| Formula | System | Functional | Remark | Result |
|---|---|---|---|---|
| Si(100)-(2×1) surface with all dimers doubly occupied by Cl (one per dimer atom) | one impact of a neutral 15 eV Ar atom, incident along the normal, aimed at a point 0.1 Å from the highest atom, which is Cl, on a line that passes 0.10 Å from Cl 1.9 Å above the top and 0.67 Å from Si at the top, slab at 0 K, depths below the host's highest atom, negative above it | r2SCAN molecular dynamics | one trajectory, not a mean | gain in potential energy (at 103.6 fs) 9.99 eV; gain in potential energy (at 145.6 fs) 10.28 eV; gain in potential energy (at 187.6 fs) 8.45 eV; gain in potential energy (at 355.6 fs) 5.93 eV |
| amorphous indium gallium zinc oxide with an atomic ratio of In:Ga:Zn = 5:1:6 | Zn atom (bonded to 4 O; 3.80 Å from the defect) at an O vacancy (charge 0; the missing O was bonded to 1 In, 1 Ga and 2 Zn; nearest metals Ga at 1.7 Å, In at 1.8 Å, Zn at 1.9 Å, Zn at 2.8 Å and Zn at 2.9 Å) | r²SCAN | not checked against measurements; a learned potential made the glass; with the core hole its sign may differ | initial-state Zn 1s binding-energy shift (relative to its element's mean in the defect-free film) -0.18 eV; initial-state Zn 1s binding-energy shift (relative to the same atom without the defect) -0.06 eV |